Simulation summary

[r2SCAN+rVV10] Al2As4Ca3 [Pnnm]: magnetic moment = 0.00 μB/atom
[r2SCAN] Mg9SnTe20Zn10 [I-4]: magnetic moment = 0.00 μB/atom